DFT results

At the r2SCAN meta-GGA level, CuPbAsO₄ (P-1) (+1.5% biaxial strain in the (001) plane, other dimensions held) shows an E_strain of 2.231 meV per atom and a mean in-plane stress (negative in compression) of 1.485 GPa.